PBE+D3(BJ) run on BiSbSTe2 (space group R3m) finished: mean electron effective mass = 0.18 electron masses
r2SCAN meta-GGA run on 1T-SnSSe, two-dimensional (2D) nanosheet, 1 layer (remark: doubtful) finished: electron affinity = 5.1 eV
DFT (PBE) run on RbGeCl3 (space group P21/m) finished: mean electron effective mass = 1.05 electron masses
DFT (PBEsol) run on orthorhombic ordered ZnS0.75Te0.25 (space group Amm2, No. 38) finished: density = 4.729 g/cm³, mean distance to the nearest neighbour = 2.360 Å, lattice constant a = 3.924 Å, lattice constant b = 7.848 Å, lattice constant c = 11.07 Å, mean distance from S to its 4 nearest neighbours = 2.359 Å
r2SCAN meta-GGA run on rock-salt AgCl (space group Fm-3m), (001) surface, 16.3 Å film finished: electron affinity = 4.0 eV [measured: AgCl (Fm-3m): electron affinity 3 eV]
DFT (PBE) run on Ga2AlPAs2 (space group P3m1) finished: volume = 23 Å³ per atom
DFT (PBEsol) run on WPtPd (space group Imm2), (100) surface, 5.5 Å film finished: mean distance to the nearest neighbour = 2.553 Å, distance between the film's outermost nuclei = 4.303 Å, shortest distance between two atoms = 2.491 Å
DFT (PBE) run on HgZnS2 (space group P3m1), (11-20) surface, 5.9 Å film finished: electron affinity = 4.1 eV
DFT-LDA run on orthorhombic In2PBr (space group Pmn21, No. 31), two-dimensional (2D) nanosheet, 1 layer finished: formation energy = -0.4 eV per atom
DFT (PBE) run on (10-10) trigonal W2Ta surface (space group P-3m1, No. 164), 7.9 Å film finished: work function = 4.3 eV
r2SCAN meta-GGA run on GaAl2P3 (space group P3m1), (11-20) surface, 3.9 Å film finished: surface energy = 0.8 J/m²
MACE-MPA-0 (machine-learned potential) run on monoclinic AlGa2N3 (space group Cm, No. 8), neutral Al antisite on the Ga site (Al_Ga) (site 3 of 4), 24-atom cell, from the pure elements finished: formation energy = -1.9 eV
DFT (PBEsol) run on Hf2CSn MAX phase (space group P63/mmc), neutral Sn-on-Hf antisite, 32-atom cell, from the pure elements finished: formation energy = 4.4 eV
DFT (PBEsol) run on (11-20) hexagonal IrRu surface (space group P-6m2, No. 187), 4.1 Å film finished: mean distance to the nearest neighbour = 2.472 Å, distance between the film's outermost nuclei = 2.482 Å, shortest distance between two atoms = 2.445 Å
DFT (PBE) run on ordered GaTe0.5Se0.5, two-dimensional (2D) nanosheet finished: lattice constant a = 3.981 Å, mean distance to the nearest neighbour = 2.536 Å, height between the outermost atoms = 4.902 Å, mean distance from Ga to its 4 nearest neighbours = 2.569 Å
DFT-LDA run on β-Si3N4 (space group P63/m), Ga substituting for Si, 1 in 12 finished: substitution energy = 3.6 eV